gas-phase reaction HN(CH3)2 + SiF(OSiH3)3 → HF + Si(OSiH3)3(N(CH3)2), second reactant: a molecular model of a fluoride; surface modeled: silica; ωB97X-D3(BJ); length of the reacting H–N bond in the first reactant 1.01 Å; BO_Mayer(H–N) of the reacting bond in reactant 1 0.98; separation between the Si and F atoms of the second reactant's reacting bond 1.58 Å; Si-F Mayer BO (reacting bond, reactant 2) 1.22; net atomic charge of the reacting Si in reactant 2 by Hirshfeld partitioning 0.63 e
gas-phase reaction Si(OCH3)3(CH2CH2CH3) + cyclo[NHSiH2NHSiH2] → Si(OCH3)2(CH2CH2CH3)(cyclo[NSiH2NHSiH2]) + CH3OH, second reactant: a molecular model of a silazane ring of two Si; surface modeled: silicon nitride; ωB97X-D3(BJ) (remark: a structure keeps a stray imaginary mode); separation between the H and N atoms of the second reactant's reacting bond 1.00 Å; H-N Mayer BO (reacting bond, reactant 2) 0.96
the reactant complex of the gas-phase reaction Si(CH3)2(N(CH3)2)2 + Si(OH)(CH3)(OSiH3)2 → Si(CH3)(OSiH3)2(OSi(CH3)2(N(CH3)2)) + HN(CH3)2, singlet; second reactant: a molecular model of a silanol beside a methyl; surface modeled: a low-k organosilicate; ωB97X-D3(BJ); hydrogen–nitrogen distance for the bond that the reaction forms 1.72 Å; MBO(H–N) for the bond formed during the reaction 0.10
activated complex in the gas-phase addition reaction between RuO4 and NH3 that gives RuO2(NH2O)(OH), on the singlet potential energy surface; ωB97X-D3(BJ); H-N distance (breaking bond) 1.06 Å; H-N Mayer bond order (breaking bond) 0.85; d(H–O) of the forming bond 1.58 Å; Mayer bond order of the forming H-O bond 0.16; d(N–O) of the forming bond 1.81 Å; Mayer bond order of the forming N-O bond 0.50
the reactant complex of the gas-phase protolysis Nb((CH3)3CN)(N(CH3)2)3 + HCOOH → Nb((CH3)3CN)(N(CH3)2)2(HCOO) + HN(CH3)2, singlet; ωB97X-D3(BJ); hydrogen–nitrogen distance for the bond that the reaction forms 1.58 Å; MBO(H–N) for the bond formed during the reaction 0.18
reactant complex of the gas-phase reaction Si(CH3)2(N(CH3)2)2 + SiF(OH)(OSiH3)2 → Si(CH3)2(N(CH3)2)(OSiF(OSiH3)2) + HN(CH3)2, singlet; second reactant: a molecular model of a silanol beside a fluoride; surface modeled: silica; ωB97X-D3(BJ); hydrogen–nitrogen distance for the bond that the reaction forms 1.68 Å; MBO(H–N) for the bond formed during the reaction 0.14
transition state of the gas-phase reaction Ru(dmbd)(CO)2 + Si(NH2)4 → RuH(NHSi(NH2)3)(dmbd)(CO)2, singlet path; second reactant: a molecular model of an amino group; surface modeled: silicon nitride; dmbd: 2,3-dimethylbutadiene; ωB97X-D3(BJ); H-N distance (breaking bond) 1.63 Å; H-N Mayer bond order (breaking bond) 0.21; d(Ru–H) of the forming bond 1.59 Å; Mayer bond order of the forming Ru-H bond 0.63; d(Ru–N) of the forming bond 2.15 Å; Mayer bond order of the forming Ru-N bond 0.56